When the band of the Ru-C stretch of CH bonded to two C and Ru (one mode per cell) at the reacting site before the step O-Ru(C5H5)* + HCOOH → O-Ru(O2CH)* + CpH (earlier: RuCp2 binds at O-H and loses Cp as CpH) on hydroxylated (101) face of α-cristobalite SiO₂ with 4.9 OH nm⁻² present as single silanols (cell covering 1.6 square nanometres) is calculated with PBEsol, the mean bond length ⟨r⟩ of the stretching bonds is 2.075 Å.